Computed values

We ran PBEsol on a neutral Al vacancy (next to 6 Al, 4 Pt and 4 Ru) in RuRhPt2Al4 (space group P4mm) (32-atom supercell, elemental reference states) and found that its formation enthalpy is 3.2 eV.
When a neutral S vacancy in RbAg2PS2Se2 (space group C2) (32-atom supercell, elemental reference states) is calculated with PBEsol, the formation enthalpy is 1.3 eV.
When neutral antisite Zn on the Rh sublattice in MgRh4Zn2Ge (space group P4/mmm) (32-atom supercell, elemental reference states) is calculated with HSE06 (remark: doubtful: it includes the strain energy of another functional's geometry), the formation enthalpy is 1.0 eV.
When a neutral Cr-on-Nb antisite in Nb2CrMn (space group P4/mmm) (32-atom cell, from the pure elements) is calculated with LDA (remark: doubtful: it includes the strain energy of another functional's geometry), the formation enthalpy is 1.1 eV.
When neutral antisite Te on the Y sublattice (11-fold site) in Y6AlTe2 (space group P-62m) (27-atom supercell, elemental reference states) is calculated with vdW-DF3-opt1 (remark: doubtful: it includes the strain energy of another functional's geometry), the formation enthalpy is -1.5 eV.
We ran PBEsol on neutral antisite Cu on the Sc sublattice (site 1 of 4) in Sc8PdCu2 (space group C2/m) (33-atom supercell, elemental reference states) and found that its formation enthalpy is 0.2 eV.
When a neutral Si vacancy (site 2 of 3) in Ru6ZnSi5 (space group C2/m) (24-atom supercell, elemental reference states) is calculated with r²SCAN, the formation enthalpy is 2.8 eV.
When a neutral interstitial O atom in BaNbAs (space group P4/nmm) (24-atom supercell, elemental reference states) is calculated with MS-PBEl (remark: doubtful: it includes the strain energy of another functional's geometry), the formation enthalpy is -3.7 eV.
We ran PBEsol on a neutral Bi interstitial in Y4BiAs2Se (space group P2/m) (32-atom cell, from the pure elements) and found that its formation enthalpy is 3.5 eV.
When a neutral Cu interstitial in Hf4TaSe10 (space group C2/m) (30-atom cell, from the pure elements) is calculated with r2SCAN+rVV10 (remark: doubtful: the cells may differ in a second way, such as a distortion that only some of them made, so their differences needn't come from the stated change), the formation enthalpy is 0.4 eV.
When a neutral Mg vacancy in MgScGa (space group P31m) (27-atom supercell, elemental reference states) is calculated with r²SCAN, the formation enthalpy is 1.6 eV.
We ran HSE06 on a neutral Na vacancy (site 1 of 2) in Na2YInI6 (space group R3) (30-atom cell, from the pure elements) and found that its formation enthalpy is 3.0 eV.
When a neutral P vacancy in YbNi4P2 (space group P42/mnm) (28-atom supercell, elemental reference states) is calculated with HSE06 (remark: doubtful: it includes the strain energy of another functional's geometry), the formation enthalpy is 3.1 eV.
We ran r²SCAN on neutral antisite Ga on the In sublattice (site 1 of 2) in In2Ga3BAs6 (space group Pmm2) (24-atom supercell, elemental reference states) and found that its formation enthalpy is -0.3 eV.
We ran r²SCAN on a neutral Al vacancy (site 2 of 6) in Ti4NiAgAl6 (space group Imm2) (24-atom supercell, elemental reference states) and found that its formation enthalpy is 2.0 eV.
We ran PET-OMat-S (machine-learned potential) on a neutral Y vacancy (site 2 of 2) in Y3MoC3 (space group Cmcm) (28-atom supercell, elemental reference states) and found that its formation enthalpy is 5.0 eV.
When neutral antisite S on the Sn sublattice (site 2 of 4) in ordered SnS0.75Se0.5Te0.75 (space group P3m1) (36-atom supercell, elemental reference states) is calculated with HSE06+D3(BJ) (remark: doubtful: it includes the strain energy of another functional's geometry), the formation enthalpy is 1.4 eV.
When a neutral Ir vacancy (next to 2 Fe, 6 Ir and 4 Rh) in FeIr2Rh (space group Pmm2) (32-atom supercell, elemental reference states) is calculated with PBEsol (remark: not the ground state), the formation enthalpy is 2.1 eV.
When a neutral H interstitial in LaIrCu (space group C2/m) (36-atom cell, from the pure elements) is calculated with BLYP (remark: doubtful: it includes the strain energy of another functional's geometry), the formation enthalpy is 0.4 eV.
When a neutral vanadium vacancy (6-fold site) in WVS3Te (space group P3m1) (36-atom supercell, elemental reference states) is calculated with SevenNet-l3i5 (machine-learned potential) (remark: doubtful: it includes the strain energy of another functional's geometry), the formation enthalpy is 4.7 eV.
When a neutral interstitial N atom in Sr2Cu3Al6 (space group P31m) (33-atom supercell, elemental reference states) is calculated with PBEsol, the formation enthalpy is -1.3 eV.
When a neutral Si vacancy (site 3 of 5) in Pt7PdGe3Si5 (space group Pm) (32-atom supercell, elemental reference states) is calculated with HSE06 (remark: doubtful: it includes the strain energy of another functional's geometry), the formation enthalpy is 1.3 eV.
When a neutral O interstitial in Rb2KNbO4 (space group I-42m) (32-atom supercell, elemental reference states) is calculated with r²SCAN, the formation enthalpy is 0.2 eV.
We ran PBEsol on neutral antisite Ti on the Hf sublattice in ordered Hf0.2Zr0.2Ti0.6N (space group R3m) (40-atom supercell, elemental reference states) and found that its formation enthalpy is -0.1 eV.
When neutral antisite S on the Se sublattice in Cu2CdSnS3Se (space group Cm) (32-atom supercell, elemental reference states) is calculated with HSE06 (remark: doubtful: it includes the strain energy of another functional's geometry), the formation enthalpy is -0.1 eV.
We ran HSE06 on a neutral As vacancy (site 1 of 2) in Ga4As3Sb (space group Pmm2) (32-atom cell, from the pure elements) (remark: doubtful: it includes the strain energy of another functional's geometry) and found that its formation enthalpy is 3.8 eV.
We ran SevenNet-l3i5 (machine-learned potential) on a neutral Ti vacancy in MgTiPt6 (space group P4/mmm) (32-atom supercell, elemental reference states) and found that its formation enthalpy is 4.1 eV.
When neutral antisite Ga on the In sublattice in ordered In0.4Ga0.6As0.6Sb0.4 (space group I-4m2) (30-atom supercell, elemental reference states) is calculated with PBEsol, the formation enthalpy is -0.2 eV.
We ran r²SCAN on neutral antisite Sr on the Pb sublattice in Sr4PbO5 (space group I4) (40-atom supercell, elemental reference states) and found that its formation enthalpy is -3.5 eV.
When neutral antisite Ga on the Pt sublattice (next to 3 Ca, 2 Ga and 4 Sn) in Ca2Pt2GaSn3 (space group Cm) (32-atom supercell, elemental reference states) is calculated with r2SCAN+SOC (remark: doubtful: it includes the strain energy of another functional's geometry), the formation enthalpy is 1.8 eV.
When neutral antisite Sn on the Ni sublattice in Y12Ni6Sn (space group Im-3) (38-atom supercell, elemental reference states) is calculated with AM05 (remark: doubtful: it includes the strain energy of another functional's geometry), the formation enthalpy is -0.2 eV.
We ran r²SCAN on a neutral Ge vacancy in SrPdRuGe2 (space group I-4m2) (25-atom supercell, elemental reference states) and found that its formation enthalpy is 2.7 eV.